Calculated properties

Crystal & Symmetry & Case & Functional & Remark & Result \\
\hline
RhPbBi & Fmmm & - & r2SCAN meta-GGA & - & formation energy -0.08 eV/atom \\
Cs2LaSmS4 & Pmma & - & the study of doping limits (r²SCAN, against HSE06's band edges) & - & p-type doping limit above the valence-band top 0.28 eV; n-type doping limit below the conduction-band bottom -0.78 eV \\
Sc2TeO6 & P321 & (30-32) facet & band alignment in G0W0 (on r²SCAN's bands) & about 0.4 eV more on a face of like energy & ionisation energy by G0W0 8.82 eV; electron affinity by G0W0 at the most stable face 3.03 eV \\
Nb3MoN6 & P21/m & - & r2SCAN meta-GGA & - & density 7.74 g/cm³; cohesive energy 6.35 eV/atom; states at Fermi level 0.116 per eV per atom \\
InN & F-43m & interstitial H & r²SCAN, against HSE06's band edges & - & formation energy of interstitial H⁺ at the valence-band top -0.11 eV \\
CaAl2ThO6 & Pmma & - & r2SCAN meta-GGA & - & volume 10.5 Å³/atom \\
Gd4CuHf2O12 & P-1 & - & r2SCAN meta-GGA & - & volume 13.1 Å³/atom \\
LiZnBeAlS4 & I-4 & - & r2SCAN meta-GGA & - & hole self-trapping energy 0.09 eV; depth of the self-trapped hole's level 0.88 eV \\
BaPdPtTlIn & P4/nmm & (112) surface & RPBE & - & adsorption energy of whole CO2 in RPBE -0.50 eV \\
In31TcO32 & P4mm & - & r2SCAN meta-GGA & - & largest atomic moment 2.06 μB; magnetisation 0.00 T; lead of parallel spins over the best other order -5 meV per magnetic atom \\
Y5Pd14 & P-1 & - & r2SCAN meta-GGA & - & volume 17.9 Å³/atom \\
In2Al2C & R-3m & (01-18) surface & r2SCAN meta-GGA & - & surface energy 0.64 J/m2 \\